Calculated properties

compound & symmetry & system & functional & remark & result \\
\hline
InTlTe & Pnma & on the lattice of AgTlTe & DFT-PBEsol & - & average DOS within approximately ±0.4 eV of the Fermi level 0.213 states/eV per atom \\
trigonal Nb₂Ti₄CN₅ & P3̄m1 & - & PW91 & - & average DOS within approximately ±0.4 eV of the Fermi level 0.362 states/eV per atom \\
orthorhombic Si₇C₄Ge₃ & Imm2 & -3.6% biaxial strain in the (001) plane & LAK & - & average DOS within approximately ±0.4 eV of the Fermi level 0.157 states/eV per atom \\
trigonal NbSi₅C₃Ge₃ & P3m1 & +1.2% biaxial strain in the (0001) plane & DFT-PBEsol & - & average DOS within approximately ±0.4 eV of the Fermi level 0.280 states/eV per atom \\
orthorhombic Fe₃C (iron carbide) & Pnma & -1.5% biaxial strain in the (100) plane & DFT-PBEsol & doubtful & average DOS within approximately ±0.4 eV of the Fermi level 0.927 states/eV per atom; E_strained − E_unstrained 5.639 meV atom⁻¹; mean in-plane stress σ∥ (positive = tensile) -6.576 GPa \\
monoclinic NbHf₃S₈ & P2/m & +1.5% uniaxial strain along [010] & PBE+D3(BJ) & doubtful & average DOS within approximately ±0.4 eV of the Fermi level 0.250 states/eV per atom \\
cubic NiLi₄F₇ & F4̄3m & - & DFT-PBE & doubtful & average DOS within approximately ±0.4 eV of the Fermi level 0.251 states/eV per atom; spin polarization near EF 76.89 %; highest spin magnetic moment among all atomic sites 0.834 Bohr magnetons \\
trigonal W₂Nb₂S₇Se & P3m1 & -1.5% uniaxial strain along [1-100] & MS2 & doubtful & average DOS within approximately ±0.4 eV of the Fermi level 0.350 states/eV per atom \\